Q: What does rev-vdW-DF2 give for Au substituting for Ge in GeSb2Te4 (R3m) (1 in 4) (remark: doubtful)?
A: The cell parameter along the c axis is 40.86 angstrom and the average distance from the dopant site to its 3 nearest neighbors is 2.812 angstrom.

Q: What does PET-OMat-S (machine-learned potential) give for Ge_Al in delafossite copper aluminum dioxide (R-3m) (1 out of 7)?
A: The ΔE_sub is 5.04 eV.

Q: What does rev-vdW-DF2 give for the (010) surface plane of ordered Ge0.5Si0.5O2 (Cmmm) (slab thickness = 6.2 Å) (remark: doubtful: it includes the strain energy of another functional's geometry)?
A: The specific surface energy is 1.08 J m-2.

Task: estimate the PBE result for the (11-20) surface plane of CuPt-ordered In0.5Ga0.5As (R3m) (slab thickness = 8.4 Å).
Answer: average nearest-neighbor distance ⟨dNN⟩ 2.528 angstrom, geometric slab thickness excluding atomic radii 7.150 angstrom and shortest interatomic distance d_min 2.475 angstrom

Task: estimate the AM05 result for HgGeN2 (P3m1).
Answer: DOS near EF (about ±0.4 eV) 0.169 states/eV per atom

Task: estimate the HSE06@PBE result for a (110)-oriented film of zinc tin antimonide (t ≈ 9 Å, outermost Sb atoms replaced with As).
Answer: E_vac − E_CBM 4.26 eV

As measured, GaAs (F-43m) has a surface energy of 0.76 J/m² (single crystal, (110) face, double cantilever beam).
Q: What does SevenNet-0 (machine-learned potential) give for the (10-10) surface plane of wurtzite gallium monoarsenide (slab thickness = 14.0 Å)?
A: The specific surface energy is 0.48 J m-2.

Task: estimate the TPSS result for V_W⁰ (next to 4 Co and 4 W) in TaCoW2 (F-43m) (pure-element reservoirs, 32-atom supercell) (remark: not the ground state; doubtful: it includes the strain energy of another functional's geometry).
Answer: E_form 3.33 eV